Calculated properties

Mo2V (space group P-3m1, no. 164) by SevenNet-0 (machine-learned potential) -> second-order elastic constant C11 282.3 GPa, second-order elastic constant C12 247.4 GPa, second-order elastic constant C13 209.1 GPa, second-order elastic constant C33 305.0 GPa, second-order elastic constant C44 26.20 GPa
Ac2H2ClFI2 (space group R3m), 1 + 1 superlattice by PET-MAD-S 1.6+D3(BJ) (machine-learned potential) -> second-order elastic constant C11 92.75 GPa, second-order elastic constant C12 30.95 GPa, second-order elastic constant C13 15.84 GPa, second-order elastic constant C33 55.15 GPa, second-order elastic constant C44 7.68 GPa
AgInS2 (space group R-3m, no. 166) by PBEsol -> second-order elastic constant C11 132.2 GPa, second-order elastic constant C12 62.58 GPa, second-order elastic constant C13 62.81 GPa, second-order elastic constant C33 109.5 GPa, second-order elastic constant C44 -3.55 GPa
Al4FeMn (space group P4/mmm, no. 123) by r2SCAN (remark: doubtful) -> second-order elastic constant C11 83.12 GPa, second-order elastic constant C12 91.38 GPa, second-order elastic constant C13 86.82 GPa, second-order elastic constant C33 175.0 GPa, second-order elastic constant C44 165.0 GPa
Au3InPd (space group P3m1, no. 156) by PET-OMat-S (machine-learned potential) -> second-order elastic constant C11 111.9 GPa, second-order elastic constant C12 94.18 GPa, second-order elastic constant C13 84.62 GPa, second-order elastic constant C33 146.0 GPa, second-order elastic constant C44 -0.63 GPa, max. Γ phonon freq. (computed cell) 157.4 cm^-1
MnIr2Co (space group P4/mmm) by PBEsol -> second-order elastic constant C11 502.7 GPa, second-order elastic constant C12 193.1 GPa, second-order elastic constant C13 211.7 GPa, second-order elastic constant C33 463.1 GPa, second-order elastic constant C44 239.3 GPa, Poisson's ratio (Hill) 0.235
CaF2-type Al2Pt by EAM (force field) -> second-order elastic constant C11 132.4 GPa, second-order elastic constant C12 112.2 GPa, second-order elastic constant C44 -22.00 GPa
rock salt AsIn by GFN1-xTB (tight binding) -> second-order elastic constant C11 296.5 GPa, second-order elastic constant C12 -8.13 GPa, second-order elastic constant C44 -6.22 GPa
FeMoPt2 (space group P4/mmm, no. 123) by PBEsol -> second-order elastic constant C11 524.5 GPa, second-order elastic constant C12 85.68 GPa, second-order elastic constant C13 179.7 GPa, second-order elastic constant C33 405.8 GPa, second-order elastic constant C44 157.1 GPa, max. Γ phonon freq. (computed cell) 259.3 cm^-1
Co4MgZr (space group F-43m, no. 216) by r2SCAN (remark: doubtful) -> second-order elastic constant C11 114.6 GPa, second-order elastic constant C12 152.6 GPa, second-order elastic constant C44 20.69 GPa, orbital moment of the most magnetic element 0.084 Bohr magnetons
SrSnN2 (space group I-42d) by PET-OMat-S (machine-learned potential) -> second-order elastic constant C11 202.5 GPa, second-order elastic constant C12 59.06 GPa, second-order elastic constant C13 57.00 GPa, second-order elastic constant C33 74.84 GPa, second-order elastic constant C44 49.03 GPa, max. Γ phonon freq. (computed cell) 622.8 cm^-1
Au3CuIn (space group P3m1, no. 156) by PET-OMat-S (machine-learned potential) -> second-order elastic constant C11 92.53 GPa, second-order elastic constant C12 120.2 GPa, second-order elastic constant C13 74.74 GPa, second-order elastic constant C33 130.5 GPa, second-order elastic constant C44 -6.40 GPa